DFT results

Crystal & Space group & Case & Functional & Remark & Result \\
\hline
ZnGePAs & Cc & S substituting for P, 1 in 8 & r2SCAN & doubtful & substitution energy E$_{sub}$ 0.4 eV \\
ordered CdGeP$_{1.5}$As$_{0.5}$ & No. 5 & silicon dopant on an arsenic site, 1 in 4 & r2SCAN & doubtful & substitution energy E$_{sub}$ 1.5 eV \\
TaPd & P4/nmm & - & r2SCAN+rVV10 & - & electronic DOS in a window of about ±0.4 eV centered on the Fermi energy 0.555 states/eV per atom \\
ordered SiSe$_{0.25}$S$_{0.75}$ & No. 5 & - & HISS & doubtful: it includes the strain energy of another functional's geometry & E$_{mix}$ (ref. SiS and SiSe, both C2/m) 0.473 meV atom⁻¹ \\
SrIr$_2$Si$_2$ & No. 129 & - & r2SCAN & - & electronic DOS in a window of about ±0.2 eV centered on the Fermi energy 0.420 states/eV per atom \\
LiSO$_3$F & No. 12 & - & SevenNet-0 (machine-learned potential) & doubtful: it includes the strain energy of another functional's geometry & formation enthalpy -1.8 eV per atom \\
ZrSn$_2$S$_4$Se$_2$ & No. 12 & two-dimensional structure, 1 layer & HSE06+D3 & - & avg. NN distance r$_{NN}$ 2.587 Å; thickness d from the bottommost to the topmost atom 3.161 Å; lattice parameter a 3.703 Å; b-axis length 19.36 Å \\
BaSrNCl & No. 160 & neutral missing barium atom, 28-atom cell, from the pure elements & MACE-MPA-0 (machine-learned potential) & - & defect formation energy 1.8 eV \\
Mg$_2$ScPd & No. 216 & (110) slab, 4.7 Å film & HSE06 & - & theoretical bandgap energy 0.0 eV \\
trigonal BaSi2 & P-3m1 & - & PET-MAD-S 1.6 (machine-learned potential) & - & Voigt–Reuss–Hill shear modulus 35.18 GPa; aggregate Young's modulus Y (VRH) 85.29 GPa; elastic stiffness constant C$_{11}$ 101.0 GPa; elastic stiffness constant C$_{12}$ 35.18 GPa; elastic stiffness constant C$_{13}$ 26.25 GPa; elastic stiffness constant C$_{33}$ 74.42 GPa \\
TaSn$_3$S$_6$Se$_2$ & No. 6 & - & PET-MAD-S 1.6 (machine-learned potential) & doubtful: it includes the strain energy of another functional's geometry & formation enthalpy -0.6 eV per atom \\
Co$_3$Cu$_3$S$_8$ & No. 166 & neutral copper antisite on the cobalt site, 28-atom cell, from the pure elements & PET-OMat-S (machine-learned potential) & - & defect formation energy 1.4 eV \\
BaSnZnSb2 & Cc & Se substituting for Sb (8-fold site), 1 in 12 & PBEsol & - & electronic DOS in a window of about ±0.4 eV centered on the Fermi energy 0.230 states/eV per atom \\
ScAuGa & No. 194 & (11$\bar{2}$0) slab, 8.8 Å film & r2SCAN+SOC & - & WF 4.5 eV \\
ScZr$_8$ & No. 191 & (10$\bar{1}$0) slab, 7.4 Å film & r2SCAN & - & electronic DOS in a window of about ±0.2 eV centered on the Fermi energy 1.656 states/eV per atom \\
PtPd$_8$As$_2$ & No. 2 & neutral missing arsenic atom, 33-atom cell, from the pure elements & PBEsol & - & defect formation energy 2.2 eV \\
LuHf$_2$In$_5$ & No. 65 & - & PET-OMAD-S (machine-learned potential) & - & bulk elastic modulus 83 GPa \\
FrYO$_2$ & No. 194 & (11$\bar{2}$0) slab, 3.5 Å film & HISS & - & E$_{vac}$ − E$_{CBM}$ 1.1 eV \\
FrRbMnF$_6$ & No. 216 & (110) slab, 6.3 Å film & r2SCAN & - & E$_{vac}$ − E$_{CBM}$ 3.8 eV \\
RuO$_2$ & No. 12 & fluorine dopant on an oxygen site (site 1 of 3), 1 in 24 & r2SCAN+rVV10 & doubtful: it includes the strain energy of another functional's geometry & substitution energy E$_{sub}$ -0.5 eV \\
SrInClBr$_2$ & No. 11 & - & PET-OMAD-S (machine-learned potential) & without LO-TO splitting & highest Γ-point phonon frequency 183 1/cm \\
CuH$_6$N$_2$Br & No. 15 & - & r2SCAN+D3(BJ) & - & theoretical max. energy gap near E$_F$ 2.430 eV; theoretical energy separation between the highest filled and lowest empty states 2.430 eV \\
Fe2Pt3 & Fdd2 & (100) surface, 6.9 Å film & LDA & - & electronic DOS in a window of about ±0.2 eV centered on the Fermi energy 1.062 states/eV per atom; degree of spin polarisation around E$_F$ -59.51 %; largest single-site spin moment (m$_{max}$) 3.075 μ_B \\
Mg$_2$Co$_3$CuO$_8$ & No. 160 & neutral copper antisite on the magnesium site (6-fold site), 28-atom cell & PBEsol & - & total spin moment per cell 1 μ_B; largest single-site spin moment (m$_{max}$) 0.444 μ_B \\